HgAg2Yb3Ge3 (Imm2)
functional: SevenNet-l3i5 (machine-learned potential)
cell volume per atom: 22 Å³ per atom

Fe3CrNb2 (P63/mmc)
functional: PET-OMat-S (machine-learned potential)
elastic tensor component C44: 53.16 GPa
Poisson's ratio (Voigt–Reuss–Hill average): 0.317
longitudinal wave speed c_L in a polycrystal: 5.401 km s⁻¹
polycrystalline transverse sound velocity: 2.795 km s⁻¹
θ_D from the mean sound velocity: 394.9 K